* amorphous oxide with a metal composition of In:Ga:Zn = 1:3:6, Zn atom (bonded to 4 O; 3.53 Å from the defect) at interstitial H (charge -1; as a hydroxyl; nearest metals Zn at 2.5 Å, Zn at 2.6 Å, In at 2.7 Å, Ga at 3.0 Å and Zn at 3.0 Å): HSE06 on r2SCAN geometries (remark: such values missed their lab check; a learned potential made the glass; it may ionize in a larger cell; metals trap two of the electrons, and in HSE06 such forms are almost never as stable as charge +1; includes a lasting rearrangement of the glass) ⁶⁷Zn quadrupole coupling constant (C_Q) 33.5 MHz
* amorphous indium zinc oxide with an atomic In:Zn ratio of 1:5, Zn atom (bonded to 4 O at 1.91 to 2.03 Å), defect-free, quenched sample 2: DFT (r2SCAN) (remark: such values missed their lab check; a learned potential made the glass; the sign means little, as η is near 1) ⁶⁷Zn quadrupole coupling constant (C_Q) 18.3 MHz, η_Q 0.92